First-principles data

Pr3CCl5 (C2/c) was studied in r2SCAN+rVV10, where its ΔEf equals -2.19 eV atom⁻¹.
hexagonal SrPt2Cu3 (P6/mmm, hexagonal) was studied in DFT-r2SCAN, where its ΔEf equals -0.38 eV atom⁻¹.
Within DFT-r2SCAN, tetragonal LaRhCuGaSn (P4/nmm, tetragonal) is found to have a ΔEf of -0.63 eV atom⁻¹.
trigonal RbCuGa2Br8 (P-3, trigonal) was studied in r2SCAN+rVV10, where its ΔEf equals -1.04 eV atom⁻¹.
Within r2SCAN+rVV10, monoclinic ordered Cs0.5Rb0.5BeAs (Cm, monoclinic) is found to have a ΔEf of -0.57 eV atom⁻¹.
orthorhombic P4ON6 (Pnnm, orthorhombic) was studied in DFT-r2SCAN, where its ΔEf equals -0.66 eV atom⁻¹.
Within r2SCAN+rVV10, monoclinic K2Ag2CaCl6 (C2/m, monoclinic) is found to have a ΔEf of -1.79 eV atom⁻¹.
Within DFT-r2SCAN, Sc3Ru3GeAs2 (P-62m) is found to have a ΔEf of -1.05 eV atom⁻¹.